double perovskite barium indium niobate, (100)-oriented surface
functional: r²SCAN
surface energy: 1.15 J/m2

Li2NiW2O8 [P-1]
functional: r2SCAN+U
density: 7.04 g/cm³
energy above competing phases: -9 meV/atom

CaRhIn4 [Pmma]
functional: r²SCAN
energy of formation: -0.52 eV/atom

Co4Ru3 [I4/mmm]
functional: r²SCAN
energy of formation: 0.23 eV/atom